Computed values

molecule of O2 occupying an interstice of a low-density amorphous InGaZnO4 network (mass density 5.24 g/cm³), at a site beside a void where it rests at charge 0 as a triplet O2 molecule, with O bonded to no metal, and O bonded to no metal
functional: HISS
remark: a learned potential made the glass; not checked against measurements, and a related check on crystals missed; one site in one model
transition level below conduction band (0/-2): 0.67 eV
transition level below conduction band (0/-1): 0.23 eV
transition level below conduction band (-1/-2): 1.10 eV